{"formula": "Si(100)-(2×1) surface with every surface dimer terminated by one H per atom", "case": "etch step (*Si)2(*SiH)SiF + H2O2(g) → (*Si)2SiF(OH) + *SiH(OH) (H2O2 breaking the Si-Si dimer bond), lateral cell area of 1.18 nm²", "xc": "transition-state theory on r2SCAN+rVV10", "remark": "this method missed its lab check on barriers; a higher saddle may lie on the way; a lower path may exist; a structure isn't fully relaxed; other bonds change too", "log10 of the reaction rate per free site (s⁻¹) from the gas at 1 Torr and 25 °C": -11.4, "log10 of the reaction rate per free site (s⁻¹) from the gas at 1 Torr and 250 °C": -5.7, "log10 of the reaction rate per free site (s⁻¹) from the gas at 1 Torr and 600 °C": -2.4}